Within PBEsol+SOC, CoRh₂Pt intermetallic (I4̄m2, no. 119) is found to have a density of electronic states g(E) within roughly 0.2 eV on either side of the Fermi level of 1.439 states/eV per atom, a largest on-site spin moment of 1.811 μ_B and a maximum magnitude of the site-projected orbital moment of 0.100 μ_B.

Within LDA, ordered HgS₀.₂₅Se₀.₅Te₀.₂₅ (P4/mmm, no. 123) is found to have a density of electronic states g(E) within roughly 0.2 eV on either side of the Fermi level of 0.554 states/eV per atom.

ordered SnS₁.₅Te₀.₅ (Pm, no. 6) (on the lattice of W2S3Te) was studied in rVV10, where its density of electronic states g(E) within roughly 0.2 eV on either side of the Fermi level equals 0.416 states/eV per atom.

LiBa₂RuO₆ (lithium barium ruthenium oxide) (Fm3̄m, no. 225) was studied in r²SCAN, where its density of electronic states g(E) within roughly 0.2 eV on either side of the Fermi level equals 0.589 states/eV per atom.